When In2AlP2As (space group Cm) is calculated with DFT (PBEsol), the atomic volume is 24.4 A^3/atom.

When HgTl2PbBr4 (space group No. 12) ((100) plane strained biaxially by -1.5%) is calculated with DFT (PBEsol), the atomic volume is 32.1 A^3/atom.